Calculated properties

| Crystal | Symmetry | System | Functional | Remark | Result |
|---|---|---|---|---|---|
| Zn3SeTe2 | #156 | - | DFT-PBEsol | - | orientationally averaged effective hole mass (harmonic average) 0.181 m₀; polycrystalline shear modulus in the Voigt-Reuss-Hill approximation 24.95 GPa; VRH Young's modulus 64.87 GPa; elastic tensor component C11 92.66 GPa; elastic tensor component C12 36.89 GPa |
| silver aluminium telluride | #43 | - | DFT-PBE | - | orientationally averaged effective hole mass (harmonic average) 0.241 m₀ |
| AlInBPAs2 | #20 | - | DFT-PBE | - | orientationally averaged effective hole mass (harmonic average) 0.182 m₀; In2BPAs2–Al2BPAs2 mixing energy (I-4m2 endmembers as reference) 4.636 meV per atom |
| Pb4SnS2Te3 | #166 | - | BLYP | doubtful | orientationally averaged effective hole mass (harmonic average) 0.114 m₀ |
| B3P2N | #36 | - | GFN1-xTB (tight binding) | - | orientationally averaged effective hole mass (harmonic average) 0.565 m₀; polycrystalline shear modulus in the Voigt-Reuss-Hill approximation 182.0 GPa; VRH Young's modulus 425.3 GPa; highest Γ-point phonon frequency of the simulation cell 901.5 1/cm; BN–BP mixing energy (P63mc endmembers as reference) 215.2 meV per atom; VRH Poisson's ratio 0.169 |
| ordered SrTi0.5Zr0.5O3 | #124 | - | DFT-PBEsol | doubtful | orientationally averaged effective hole mass (harmonic average) 2.226 m₀ |
| CdCl2 | P-4m2 | sheet, 5 layers | r2SCAN+rVV10 | - | orientationally averaged effective hole mass (harmonic average) 1.095 m₀ |
| ordered Ga0.25Al0.75As | #9 | - | PBE+D3(BJ) | - | orientationally averaged effective hole mass (harmonic average) 0.195 m₀ |
| ordered W0.5Mo0.5Te2 | #59 | - | optB88-vdW | - | orientationally averaged effective hole mass (harmonic average) 1.254 m₀; polycrystalline shear modulus in the Voigt-Reuss-Hill approximation 23.76 GPa; VRH Young's modulus 58.98 GPa |
| ordered Sn0.25Ge0.5Si0.25O2 | #3 | - | DFT-r2SCAN | doubtful | orientationally averaged effective hole mass (harmonic average) 2.061 m₀ |
| 4H-SnS2 | P63mc | sheet, 3 layers | DFT (LDA) | - | orientationally averaged effective hole mass (harmonic average) 1.744 m₀ |
| ordered Sc0.5In0.5N | #5 | - | DFT-PBE | doubtful | orientationally averaged effective hole mass (harmonic average) 1.518 m₀ |
| ordered YIn0.5Al0.5O3 | #146 | - | DFT-PBEsol | doubtful | orientationally averaged effective hole mass (harmonic average) 3.210 m₀ |
| MoSeTe | R3m | sheet, 3 layers | PBE+D3(BJ) | doubtful: the gap is so narrow that the bands may be inverted | orientationally averaged effective hole mass (harmonic average) 1.233 m₀ |
| ordered PbTe0.125S0.125Se0.75 | #10 | - | DFT-PBE | doubtful | orientationally averaged effective hole mass (harmonic average) 0.121 m₀ |
| antimony sulfide | #166 | two-dimensional (2D) nanosheet, 1 layer thick | r2SCAN+D3(BJ) | - | orientationally averaged effective hole mass (harmonic average) 0.796 m₀ |
| ordered Mg0.5Zn0.5Si0.5Ge0.5O3 | #146 | - | PBE+D3 | doubtful | orientationally averaged effective hole mass (harmonic average) 2.268 m₀ |
| molybdite (molybdenum(VI) oxide) | - | two-dimensional (2D) nanosheet, 1 layer thick | DFT-PBEsol | - | orientationally averaged effective hole mass (harmonic average) 1.171 m₀ |
| ordered NaO3I0.25Br0.75 | #146 | - | DFT-r2SCAN | - | orientationally averaged effective hole mass (harmonic average) 4.005 m₀ |
| Sn2PtSSe5 | #8 | two-dimensional (2D) nanosheet, 1 layer thick | r2SCAN+D3(BJ) | doubtful | orientationally averaged effective hole mass (harmonic average) 0.695 m₀ |
| Ge3Si3P4As2 | #8 | - | PBE+D3(BJ) | - | orientationally averaged effective hole mass (harmonic average) 0.315 m₀ |
| Sc3In2Ga3BAl3N12 | #143 | - | DFT-r2SCAN | - | orientationally averaged effective hole mass (harmonic average) 0.781 m₀; Sc3Ga5BAl3N12–Sc3In5BAl3N12 mixing energy (P31m endmembers as reference) -15.13 meV per atom |
| HfTiS4 | Pc | - | PW91 | - | orientationally averaged effective hole mass (harmonic average) 0.368 m₀ |
| ordered ZnSn0.5Si0.5N2 | #7 | - | DFT-r2SCAN | - | orientationally averaged effective hole mass (harmonic average) 0.915 m₀ |
| ordered Ge0.5Si0.5SO | #5 | - | DFT-PBEsol | - | orientationally averaged effective hole mass (harmonic average) 1.192 m₀ |
| Zn4S3Te | P3m1 | - | DFT-PBEsol | doubtful: the gap is so narrow that the bands may be inverted | orientationally averaged effective hole mass (harmonic average) 0.237 m₀ |
| K3NaTeSeO6 | P3 | - | DFT-PBEsol | - | orientationally averaged effective hole mass (harmonic average) 1.947 m₀; polycrystalline shear modulus in the Voigt-Reuss-Hill approximation 13.21 GPa; VRH Young's modulus 34.17 GPa; highest Γ-point phonon frequency of the simulation cell 783.5 1/cm; K3NaTe2O6–K3NaSe2O6 mixing energy (P-3 endmembers as reference) 2.151 meV per atom; VRH Poisson's ratio 0.294 |
| W2S3Te | Pmc21 | sheet, 1 layer | r2SCAN+rVV10 | doubtful | orientationally averaged effective hole mass (harmonic average) 3.005 m₀ |
| ordered Sc0.25In0.5Al0.25N | #10 | - | mBJ | - | orientationally averaged effective hole mass (harmonic average) 0.529 m₀ |
| ordered SrHf0.5Zr0.5N2 | #12 | - | DFT-PBEsol | doubtful: the gap is so narrow that the bands may be inverted | orientationally averaged effective hole mass (harmonic average) 0.396 m₀ |
| antimony triselenide | #62 | - | DFT (LDA) | - | orientationally averaged effective hole mass (harmonic average) 0.353 m₀ |
| smithsonite (zinc carbonate) | #167 | - | DFT (LDA) | - | orientationally averaged effective hole mass (harmonic average) 1.585 m₀ |